First-principles data

Crystal & Symmetry & System & Theory & Remark & Result \\
\hline
WC-type niobium(III) nitride(11$\bar{2}$0) surface & - & 10.2 Å film & PW91 & - & density of states N(E) averaged over approximately E$_{F}$ ± 0.2 eV 0.442 states/eV per atom \\
rutile vanadium(IV) oxide(100) surface & - & 11.3 Å film & GGA-PBEsol & - & density of states N(E) averaged over approximately E$_{F}$ ± 0.2 eV 0.473 states/eV per atom; spin polarisation of the electronic states near the Fermi level 81.12 %; largest on-site spin moment 0.913 Bohr magnetons \\
Bi$_{2}$Ni$_{3}$Sn$_{2}$ & C2/m & - & vdW-DF & - & density of states N(E) averaged over approximately E$_{F}$ ± 0.2 eV 0.471 states/eV per atom \\
corundum-type dititanium trioxide & - & - & r²SCAN & doubtful & density of states N(E) averaged over approximately E$_{F}$ ± 0.2 eV 0.274 states/eV per atom \\